Simulation summary

Calculations on ordered Ta0.5Nb0.5V2 in F-43m, #216 with r2SCAN yield a maximum local magnetic moment of 0.04 μB, a magnetic polarization J of 0.04 T and a modulus of the electron spin polarization P(EF) of 19 %.
With r2SCAN, we obtain for Y2PaFe2 in C2/c, #15 a maximum local magnetic moment of 1.38 μB, a magnetic polarization J of 0.00 T, a modulus of the electron spin polarization P(EF) of 0.00 % and an energy change from FM to the most stable non-FM ordering of -14.4 meV per magnetic atom.